Calculated properties

[PBE barriers and bonds in kinetic Monte Carlo] Cu/Pd(100) (ε = −2%, T = 380 K, F = 0.5 ML/s): log₁₀ of the surface density of islands in 1/cm² = 12.82, share of the seed surface remaining bare after 1 ML of growth = 0.724 %
[PBE barriers and bonds in kinetic Monte Carlo] Pd/Pd(100) (T = 450 K, F = 0.02 ML/s): log₁₀ of the surface density of islands in 1/cm² = 12.12, share of the seed surface remaining bare after 1 ML of growth = 5.63 %
[PBE barriers and bonds in kinetic Monte Carlo] Pd on Rh(100), at 570 K and 70 ML/s: log₁₀ of the surface density of islands in 1/cm² = 12.67, share of the seed surface remaining bare after 1 ML of growth = 10.8 %